DFT results

RPBE run on CdZnF4 [Cmmm], (100) surface, 13.9 Å film finished: electron affinity = 5.46 eV
DFT-LDA run on hexagonal graphite (C), nanosheet, 2 layers finished: cleavage energy = 0.14 J/m²
PET-MAD-S 1.6 (machine-learned potential) run on NbMoC2 [P-3m1] finished: shear modulus (Hill average) = 180.2 GPa, Young's modulus (Hill average) = 444.3 GPa, elastic constant C11 = 461.2 GPa, elastic constant C12 = 152.9 GPa, elastic constant C13 = 165.4 GPa, elastic constant C33 = 635.7 GPa
r2SCAN meta-GGA run on TiSiC2 [P1], neutral carbon monovacancy (V_C) (site 7 of 8), 48-atom cell finished: mean outward shift of the defect site's first shell of neighbours = -0.028 Å, largest shift of a host atom = 0.112 Å
HSE06 hybrid DFT run on (100) In2GaAs2Sb surface [Imm2], 8.8 Å film finished: calculated smallest direct gap = 1.495 eV
WC run on zinc-blende GaP [F-43m], (110) surface, 3.8 Å film finished: ionization potential = 5.63 eV [observed: ionisation energy 5.98 eV (single crystal, (110) face, 1x1 surface)]
DFT (PBE) run on In2AlGaO6 [R3] finished: calculated band gap = 2.22 eV
DFT (PBEsol) run on Ta2CuAl [Pmmm], neutral interstitial oxygen atom (O_i), 32-atom cell finished: density of states within about 0.4 eV of the Fermi level = 0.509 states/eV per atom
r2SCAN meta-GGA run on (001) KSbS2 surface [C2/c], 5.9 Å film finished: ionization potential = 5.08 eV
WC run on Cd4SSeTe2 [Pmm2] (remark: doubtful: it includes the strain energy of another functional's geometry) finished: formation energy = -0.46 eV per atom
DFT (PBE) run on cubic spinel Ge3N4 finished: volume = 10.3 Å³ per atom
PBE+D3(BJ) run on 1T-TiSe2 finished: lattice constant a = 3.482 Å, lattice constant c = 5.846 Å [observed: a = 3.534 Å]
MACE-MPA-0 (machine-learned potential) run on AlIn2Ga5As8 [Cm] finished: volume = 25.1 Å³ per atom
DFT (PBE) run on (001) MnP-type CrP surface, 8.9 Å film (remark: doubtful) finished: mean distance to the nearest neighbour = 2.310 Å, distance between the film's outermost nuclei = 8.271 Å, shortest distance between two atoms = 2.294 Å
DFT-LDA run on (110) NiCuAl surface [F-43m], 7.9 Å film finished: calculated band gap = 0.00 eV
PET-OMAD-S (machine-learned potential) run on ordered Sn0.5Ge0.5C [R3m] finished: bulk modulus = 148 GPa